{"compound": "O/Os(0001) system after a total O2 exposure of 1.38 L at T = 350 K", "method": "kinetic Monte Carlo on BEEF-vdW (VASP)", "oxygen coverage [ML]": 0.29}
{"compound": "oxygen adsorbed on -2%-strained Rh(111) after dosing 10 L O2 at 370 K", "method": "kinetic Monte Carlo on the mean of r2SCAN and BEEF-vdW", "oxygen coverage [ML]": 0.34}